Calculated properties

crystal	system	functional	remark	result
gas-phase insertion reaction of SiCl2 with VCl4 giving V(SiCl3)Cl3	-	ωB97M-V//ωB97X-D3(BJ)	this method missed its lab check on transition metals' reaction enthalpies	reaction enthalpy at 298 K -131.1 kJ/mol; Gibbs energy of reaction at 100 °C and 1 bar -68.5 kJ/mol; Gibbs energy of reaction at 200 °C and 1 bar -50.3 kJ/mol; Gibbs energy of reaction at 300 °C and 1 bar -32.0 kJ/mol; Gibbs energy of reaction at 400 °C and 1 bar -13.7 kJ/mol
reaction of W(CH3)5(OH) with H2O to form W(CH3)4(OH)2 and CH4 in the gas phase	-	r2SCAN-D4//ωB97X-D3(BJ)	the same calculation in ωB97M-V missed its lab check on transition metals' reaction enthalpies	reaction enthalpy at 298 K -135.6 kJ/mol
the gas-phase ligand exchange Rh(acac)(cod) + AlI3 → Rh(cod)I + Al(acac)I2	acac: acetylacetonate, cod: 1,5-cyclooctadiene	PW6B95-D3(BJ)//ωB97X-D3(BJ)	not checked against measurements	reaction enthalpy at 298 K -116.5 kJ/mol
the gas-phase protolysis CrO2Cl2 + (CH3)2NNH2 → CrO2(CH3N(CH3)NH)Cl + HCl	-	PBE0-D3(BJ)//ωB97X-D3(BJ)	the same calculation in ωB97M-V missed its lab check on transition metals' reaction enthalpies	reaction enthalpy at 298 K -37.8 kJ/mol
gas-phase ligand exchange Hf(N(CH3)2)3Cp + AlCl3 → Hf(N(CH3)2)2CpCl + Al(N(CH3)2)Cl2	-	r2SCAN-D4//ωB97X-D3(BJ)	not checked against measurements	reaction enthalpy at 298 K -64.3 kJ/mol
vapor-phase conversion of Nb(CH3)3Cl2 and NH2 into Nb(CH2)(CH3)2Cl2 and NH3 by an abstraction mechanism	-	PW6B95-D3(BJ)//ωB97X-D3(BJ)	the same calculation in ωB97M-V missed its lab check on transition metals' reaction enthalpies; a species has a lower, rearranged form	reaction enthalpy at 298 K -44.7 kJ/mol
gas-phase protolysis Co(acac)2 + HN(CH3)2 → Co(N(CH3)2)(acac) + Hacac	Hacac: acetylacetone (enol), acac: acetylacetonate	PBE0-D3(BJ)//ωB97X-D3(BJ)	the same calculation in ωB97M-V missed its lab check on transition metals' reaction enthalpies	reaction enthalpy at 298 K 144.3 kJ/mol
the gas-phase protolysis Sn(CH3)3F + HF → Sn(CH3)2F2 + CH4	-	r2SCAN-D4//ωB97X-D3(BJ)	-	reaction enthalpy at 298 K -99.5 kJ/mol
reaction of GaH2F with H2 to form GaH3 and HF in the gas phase	-	PW6B95-D3(BJ)//ωB97X-D3(BJ)	-	reaction enthalpy at 298 K 93.1 kJ/mol
ligand redistribution WH2Br3(g) + SiH4(g) → WH3Br2(g) + SiH3Br(g)	-	PBE0-D3(BJ)//ωB97X-D3(BJ)	not checked against measurements; strong spin-orbit coupling is left out	reaction enthalpy at 298 K 34.6 kJ/mol
reaction of Ru(OH)2F3 with H2O to form Ru(OH)3F2 and HF in the gas phase	-	r2SCAN-D4//ωB97X-D3(BJ)	the same calculation in ωB97M-V missed its lab check on transition metals' reaction enthalpies	reaction enthalpy at 298 K -20.6 kJ/mol
the gas-phase oxygen transfer CoCl2 + N2O → CoOCl2 + N2	-	r2SCAN-D4//ωB97X-D3(BJ)	the same calculation in ωB97M-V missed its lab check on transition metals' reaction enthalpies	reaction enthalpy at 298 K -48.2 kJ/mol
reaction of Nb(OH)2F3 with H2O to form Nb(OH)3F2 and HF in the gas phase	-	PBE0-D3(BJ)//ωB97X-D3(BJ)	the same calculation in ωB97M-V missed its lab check on transition metals' reaction enthalpies	reaction enthalpy at 298 K 34.4 kJ/mol
reaction of RuO(OH)F3 with H2O to form RuO(OH)2F2 and HF in the gas phase	-	r2SCAN-D4//ωB97X-D3(BJ)	the same calculation in ωB97M-V missed its lab check on transition metals' reaction enthalpies	reaction enthalpy at 298 K -26.4 kJ/mol